Calculated properties

The etch step (*Ge)2(*GeF)SiF + F2(g) → (*Ge)2SiF2 + *GeF2 (F2 breaking the Si-Ge dimer bond; Ge in place of three of the site's Si neighbours) on Si(100)-(2×1):F with one F on each dimer atom (surface unit cell of 1.18 nm²) was studied in rev-vdW-DF2//r2SCAN+rVV10 (remark: not checked against measurements), where its reaction energy with the separated reactants as the zero of energy equals -7.17 eV. Within RPBE//r2SCAN+rVV10, the reaction Mo(CO)6 → Mo(CO)5* + CO* on pristine Mo(110) (1.12 nm² surface unit cell) (remark: not checked against measurements) is found to have an annealed-surface reaction energy, separated reactants to adsorbed products of -2.85 eV. Within rev-vdW-DF2//r2SCAN+rVV10, the reaction [C4H7O2]* + HfCl4 → Cl* + [C4H7O2]HfCl3 at a full inhibitor layer of butanoic acid (bound by nPrCOOH + OH* → C4H7O2* + H2O; 3.4 per nm²), less one molecule per cell, on a-SiO2 (4.1 OH/nm²) (1.45 nm² surface unit cell) (remark: not checked against measurements; one patch of a glass that a learned potential made; the slab has a lower form) is found to have a reaction energy from the separated reactants to the adsorbed products of -0.20 eV. the reaction Si2H6* → SiH3SiH2* + H* on Co/Si-terminated CoSi(100) was studied in RPBE//rev-vdW-DF2 (remark: not checked against measurements), where its reaction energy relative to isolated adsorbed species, without coadsorbate interactions equals -0.41 eV. Within optB88-vdW//rev-vdW-DF2, the reaction C2H6* → C2H5* + H* on Ru/Si-terminated CsCl-type RuSi(110) (remark: not checked against measurements) is found to have a reaction energy relative to isolated adsorbed species, without coadsorbate interactions of 0.47 eV. Within rev-vdW-DF2//r2SCAN+rVV10, the reaction H* + H* → H2(g) (recombinative desorption) at neighbouring atoms of two dimers in one row (Ge-H and Ge-H) on otherwise clean Ge(001)-2×1 with one C atom as the first atom's dimer partner (surface cell area 2.56 nm²) (remark: not checked against measurements; its electronic state is in doubt) is found to have an energy of reaction to the separated products of 0.46 eV. Within optB88-vdW//r2SCAN+rVV10, the reaction Ru(acac)2(CO)2 → Ru(acac)2(CO)* + CO (Ru(acac)2(CO)2 = bis(acetylacetonato)dicarbonylruthenium) on AlN(0001) with a mixed 3:1 NH2:NH3 termination, one group on every top Al atom (1.00 nm² surface unit cell) (remark: not checked against measurements; the polar slab has an unscreened field) is found to have a reaction energy from the separated reactants to the adsorbed products of -0.18 eV, an energy of the separated products relative to the separated reactants of 0.11 eV and a reaction energy for desorption of the gaseous product of 0.29 eV. Within optB88-vdW//rev-vdW-DF2, the SiH3I* → SiH3* + I* step on the Si-terminated PtSi(011) slab (axes b < a < c) (remark: not checked against measurements) is found to have a reaction energy relative to isolated adsorbed species, without coadsorbate interactions of -1.35 eV.